(111̄)-oriented YAgW₂O₈ surface [C2/m, no. 12], outermost layer Ag, subsurface a half-occupied layer of O, a half-occupied layer of O and O, from the bulk band edges
functional: DFT-HSE06
IP: 7.02 eV

C10H8CdCl2N2 [Pban]
functional: r2SCAN+rVV10
vertical distance between the top and bottom atoms of a layer: 4.07 Å
interlayer spacing in the crystal: 6.00 Å
nearest atom-pair distance across the interlayer gap: 2.59 Å

HfZrO4 [Pc], interstitial O next to interstitial O, an ordered alloy
functional: DFT-HSE06
remark: the host may rearrange around O_i–O_i(+4); O_i–O_i(+4) may not be converged; the host may rearrange around O_i(+2)
pairing energy for Fermi level at the host's own trapped hole's level (positive if bound): 0.20 eV

HgCd2SeS2 [Cmc21], Se vacancy
functional: DFT-HSE06
remark: further charges may be stable
ε(2+/0) − Ev: 1.01 eV
Ec − ε(2+/0): 0.38 eV

(100)-oriented SrCuV₂O₇ surface [Pnma, no. 62], outermost layer Sr, subsurface 2 O, from the bulk band edges
functional: DFT-HSE06
IP: 5.99 eV

stannite Cu₂MgSnS₄, sulfur vacancy (V_S), in the growth limit that most favours this defect
functional: r2SCAN with HSE06 band edges
remark: further charges may be stable
E_form (EF at midgap): 1.22 eV

BaPdSc2Se4 [Cmcm], Se vacancy, site 4c at 0 0.45 0.25, in the growth that favours it most
functional: r2SCAN with HSE06 band edges
E_form (EF at midgap): 0.78 eV

wurtzite-stannite Ag₂HgSnSe₄
functional: r2SCAN+rVV10
closest Sn–Se contact distance: 2.54 Å
closest Ag–Se contact distance: 2.60 Å
closest Hg–Se contact distance: 2.63 Å